crystal	case	theory	remark	spin population summed over all Hg atoms [electrons]	spin population summed over all O atoms [electrons]	spin population summed over all Si atoms [electrons]
alpha-quartz silica	Hg dopant on a Si site, spin-3/2 center with charge +1 and roughly C1 symmetry	PBEsol on HSE06 geometries	a lower, rearranged state exists; the ground state is unsure	0.15	2.86	-0.01